We ran PBEsol+D3(BJ) on monoclinic C₁₄H₈S₆ (P2₁/c) and found that its mh* (harmonic average over directions) is 2.293 m₀.
We ran Tersoff (force field) on tetragonal ordered Si₀.₁₂₅Ge₀.₈₇₅ (P4̄m2) (+3% [001] uniaxial strain) and found that its strain energy Es is 7.046 meV/atom and its σ_uniaxial (tensile > 0) is 3.397 GPa.
When Pd2AuAgSn4 (P-3m1) is calculated with LDA (VWN), the electronic density of states near the Fermi level (within about 0.2 eV) is 0.381 states/eV per atom.
When Co5Cu (P-6m2) is calculated with HSE06, the net magnetic moment μ is 1.6 μ_B/atom.